First-principles data

According to r2SCAN+U, Ni2MnTi3P6O24 (space group R3) (600 K) has a median mean free path Λ of thermal energy carriers of 13 nm, a median v_g of heat-carrying phonons of 3.7 km s⁻¹ and a thermal-conductivity-weighted median phonon lifetime of 2.6 ps.